Computed values

DFT-PBEsol gives Ga2AsSe (P4/mmm) a modulus of elasticity in shear of 45 GPa and a Young's modulus (Y) of 112 GPa.
r²SCAN+rVV10 predicts that the (010) Rb3GaSb2 surface (Ibam) has an ionization potential (IP) of 2.42 eV.